Calculated properties

Calculations on the third intermediate in the aqueous oxidation of the Ga-P bond of Ga(OH)2(H2O)-PH2 (a cluster model of GaP) by Cl2 (3 further explicit waters, etchant at 1 mol/L, multistep oxidation; at this point: with the bond whole and a new group other than water on the metal after the oxidant has split) with B3LYP-D4/C-PCM yield a length of the Ga–P bond to the leaving group of 2.464 Å, a d(Ga–Cl) of the new bond of 2.458 Å and an angle between the newly formed bond and the leaving-group bond of 73 deg.

With B3LYP-D4/C-PCM, we obtain for the Ga(OH)2(H2O)-PH2 cluster model of GaP at the second transition state of Ga–P bond hydrolysis by liquid water (1 further explicit water, in pure water, hydrolysis; at this point: Ga-O forms and Ga-P breaks) a length of the Ga–P bond to the leaving group of 2.736 Å, a magnitude of the imaginary frequency ν‡ of 83 cm⁻¹, an interatomic distance r(Ga-O) for the developing bond of 2.088 Å and an angle between the forming bond and the leaving-group bond of 81 deg.

Calculations on TS1 for Ga–P cleavage by HBr in the GaP cluster model Ga(OH)2(H2O)-PH2 in aqueous solution (3 further explicit waters, etchant at 1 mol/L, its parts already together, a path on which the metal first binds the new group; at this point: Ga-Br forms) with B3LYP-D4/C-PCM yield a length of the Ga–P bond to the leaving group of 2.317 Å, a magnitude of the imaginary frequency ν‡ of 35 cm⁻¹, an interatomic distance r(Ga-Br) for the developing bond of 3.286 Å and an angle between the forming bond and the leaving-group bond of 82 deg.

Calculations on the third transition state in the aqueous cleavage of the Ga-P bond of Ga(OH)2(H2O)-PH2 (a cluster model of GaP) by HF (3 further explicit waters, etchant at 1 mol/L, a path on which the metal first binds the new group; at this point: Ga-P breaks) with B3LYP-D4/C-PCM yield a length of the Ga–P bond to the leaving group of 3.146 Å and a magnitude of the imaginary frequency ν‡ of 46 cm⁻¹.

With B3LYP-D4/C-PCM, we obtain for the 2nd TS of Ga-P scission in GaP wet etching (etchant HCl, water solvent, cluster model GaCl2(H2O)-PH2) (3 further explicit waters, etchant at 1 mol/L, its parts already together, a path on which the metal first binds the new group; at this point: Ga-Cl forms) a length of the Ga–P bond to the leaving group of 2.405 Å, a magnitude of the imaginary frequency ν‡ of 45 cm⁻¹, an interatomic distance r(Ga-Cl) for the developing bond of 2.763 Å and an angle between the forming bond and the leaving-group bond of 75 deg.

Calculations on the first-formed intermediate in the aqueous reaction of HCl with the GaP model cluster Ga(OH)2(H2O)-PH2 that cleaves the gallium–phosphorus bond (3 further explicit waters, etchant at 1 mol/L, its parts already together, a path on which the metal first binds the new group; at this point: with the bond whole and a new group other than water on the metal) with B3LYP-D4/C-PCM yield a length of the Ga–P bond to the leaving group of 2.331 Å, a d(Ga–Cl) of the new bond of 2.245 Å and an angle between the newly formed bond and the leaving-group bond of 116 deg.

With B3LYP-D4/C-PCM, we obtain for the third transition state in the aqueous oxidation of the Ga-P bond of GaCl2(H2O)-PH2 (a cluster model of GaP) by H2O2 (3 further explicit waters, etchant at 1 mol/L, multistep oxidation; at this point: Ga-O forms) a length of the Ga–P bond to the leaving group of 2.392 Å, a magnitude of the imaginary frequency ν‡ of 54 cm⁻¹, an interatomic distance r(Ga-O) for the developing bond of 2.552 Å and an angle between the forming bond and the leaving-group bond of 72 deg.

With B3LYP-D4/C-PCM, we obtain for the intermediate in the aqueous cleavage of the Ga-P bond of Ga(OH)2(H2O)-PH2 (a cluster model of GaP) by water (4 further explicit waters, in pure water, hydrolysis; at this point: with the bond whole and no new group other than water on the metal) a length of the Ga–P bond to the leaving group of 2.690 Å.

With B3LYP-D4/C-PCM, we obtain for the first intermediate in the aqueous oxidation of the Ga-P bond of Ga(OH)2(H2O)-PH2 (a cluster model of GaP) by H2O2 (3 further explicit waters, etchant at 1 mol/L, multistep oxidation; at this point: with the bond whole and no new group other than water on the metal after the oxidant has split) a length of the Ga–P bond to the leaving group of 2.421 Å.

With B3LYP-D4/C-PCM, we obtain for intermediate 2 of the aqueous Ga(OH)2(H2O)-PH2 + H3PO4 reaction (Ga-P bond breaking, cluster model of GaP) (3 further explicit waters, etchant at 1 mol/L, a path on which the metal first binds the new group; at this point: with the bond whole and a new group other than water on the metal) a length of the Ga–P bond to the leaving group of 2.640 Å.

Calculations on the intermediate for Ga-P bond breaking in wet etching of GaP by aqueous OH⁻ (cluster model Ga(OH)2(H2O)-PH2) (1 further explicit water, etchant at 1 mol/L, hydrolysis; at this point: with the bond broken and no new group other than water on the metal) with B3LYP-D4/C-PCM yield a length of the Ga–P bond to the leaving group of 4.205 Å.

With B3LYP-D4/C-PCM, we obtain for the first intermediate in the aqueous cleavage of the Ga-P bond of Ga(OH)2(H2O)-PH2 (a cluster model of GaP) by H3PO4 (3 further explicit waters, etchant at 1 mol/L, a path on which the metal first binds the new group; at this point: with the bond whole and a new group other than water on the metal) a length of the Ga–P bond to the leaving group of 2.323 Å.

Calculations on the second transition state in the aqueous cleavage of the Ga-P bond of Ga(OH)2(H2O)-PH2 (a cluster model of GaP) by OH⁻ (2 further explicit waters, etchant at 1 mol/L, hydrolysis; at this point: H transfer) with B3LYP-D4/C-PCM yield a length of the Ga–P bond to the leaving group of 4.007 Å and a magnitude of the imaginary frequency ν‡ of 860 cm⁻¹.

Calculations on the first transition state in the aqueous cleavage of the Ga-P bond of Ga(OH)2(H2O)-PH2 (a cluster model of GaP) by water (no further explicit waters, etchant at 1 mol/L, hydrolysis; at this point: 2 H transfers) with B3LYP-D4/C-PCM yield a length of the Ga–P bond to the leaving group of 2.381 Å and a magnitude of the imaginary frequency ν‡ of 1260 cm⁻¹.

With B3LYP-D4/C-PCM, we obtain for the intermediate in the aqueous cleavage of the Ga-P bond of GaCl2(H2O)-PH2 (a cluster model of GaP) by acid hydrolysis with H3O⁺ (3 further explicit waters, etchant at 1 mol/L, hydrolysis; at this point: with the bond whole and no new group other than water on the metal) a length of the Ga–P bond to the leaving group of 2.541 Å.